First-principles data

compound, symmetry, case, functional, result
glaserite-type Rb1.5Na0.5RuO4, -, "chlorine at the oxygen position (2-fold site), substitution level 1/24", DFT-PBEsol, lattice parameter a 6.088 Å; lattice constant c 8.011 Å; ⟨d_NN⟩ at the dopant site 2.494 Å; relative change in volume per atom 3.189 %
YScPd, P31m, "zinc at the scandium position, substitution level 1/9", DFT-r2SCAN, lattice parameter a 7.057 Å; lattice constant c 4.712 Å; avg. dopant–NN distance (12 neighbors) 3.115 Å; relative change in volume per atom -2.068 %
ordered Sn0.5Ge0.5S0.25Se1.75, Pm, "aluminum at the germanium position (next to 2 S and 4 Se), substitution level 1/4", rVV10, lattice parameter a 6.666 Å; b-axis length 3.826 Å; lattice constant c 11.47 Å; avg. dopant–NN distance (6 neighbors) 2.594 Å; relative change in volume per atom -1.982 %
SnPtS2Se2, -, 2D form, DFT-HSE06, lattice parameter a 3.677 Å; b-axis length 6.342 Å; out-of-plane distance between the outermost atoms 2.878 Å